We ran HSE on the MnInScSe3(110) surface [Cmcm] (7.4 Å thin film) (remark: not the ground state; doubtful) and found that its calculated bandgap energy is 1.00 eV. When the (010) surface of Cd3S2Se [Cc] (3.6 Å film) is calculated with HSE, the calculated bandgap energy is 2.87 eV. When the TiLiRb2Cl6(10-10) surface [P-3m1] (12.1 Å thin film) is calculated with HSE12s (remark: doubtful: the cells may differ in a second way, such as a distortion that only some of them made, so their differences needn't come from the stated change), the calculated bandgap energy is 3.45 eV. We ran r2SCAN-L on In2Ti3 [R-3m] and found that its calculated bandgap energy is 0.00 eV. When PbCa3H2 [Cmcm] is calculated with HSE, the calculated bandgap energy is 0.52 eV. We ran HSE on GaIr3Y2 [P63/mmc] and found that its calculated bandgap energy is 0.00 eV. We ran r²SCAN on Sc3InO6 [Cm] and found that its calculated bandgap energy is 4.16 eV. We ran HSE on WMoTiO9 [P4mm] and found that its calculated bandgap energy is 0.00 eV. We ran HISS on the IrCaB(100) surface [C2/m] (10.5 Å thin film) and found that its calculated bandgap energy is 0.00 eV. When the Au6GeBi2(10-10) surface [P-3m1] (10.1 Å thin film) is calculated with HSE12, the calculated bandgap energy is 0.00 eV. We ran GGA-PBEsol on Cu3Na3P2Se2S6 [P1] and found that its calculated bandgap energy is 1.53 eV. We ran BEEF-vdW on a film with its surfaces parallel to the (001) planes of Al2MnGe (around 8 Å in thickness, indices relative to the ordered structure's axes) and found that its calculated bandgap energy is 0.00 eV. We ran GGA-PBEsol on NiIrSi [F-43m] and found that its calculated bandgap energy is 0.00 eV. We ran PBEsol+DMFT on RhCo6Ni [P4/mmm] and found that its calculated bandgap energy is 0.00 eV. When the (11-20) surface of Cd4HgS2Se3 [R3m] (4.2 Å film) is calculated with HSE12, the calculated bandgap energy is 2.94 eV. We ran mBEEF on Bi2SnMg [I-42d] and found that its calculated bandgap energy is 0.00 eV.